cubic RuSn in No. 221, V(Ru)^0 center, in the tin-rich limit, using a cell of 32 atoms by SevenNet-l3i5 (machine-learned potential) → defect formation enthalpy ΔHf -0.5 eV
cubic Laves phase NbCo2 by WC → electronic DOS in a window of about ±0.4 eV centered on the Fermi energy 1.538 states/eV per atom
monoclinic NbW2AlN4 in No. 6, V(N)^0 center (site 1 of 4), 32-atom supercell, referenced to the pure elements by rev-vdW-DF2 (remark: doubtful: it includes the strain energy of another functional's geometry) → defect formation enthalpy ΔHf 2.1 eV
tetragonal Cu2CdGeTe4 in No. 121, Pb(Cd) center, 1/5 substitution by PET-OMat-S (machine-learned potential) → substitution energy 0.7 eV
Ru2RhCo2Al5 in P1 by r²SCAN → unit cell dimension a 2.947 angstrom, lattice parameter b 6.510 angstrom, c-axis length 6.525 angstrom
TiSn2S6 in P-31m by rev-vdW-DF2 → average volume per atom 22 Å^3/atom
orthorhombic HfZrN2 in No. 59, V(N)^0 center, simulation box of 32 atoms by r²SCAN → electronic DOS in a window of about ±0.4 eV centered on the Fermi energy 0.291 states/eV per atom
tetragonal Mg7InSn2 in No. 139 by HSE06 → calculated band gap 0.0 eV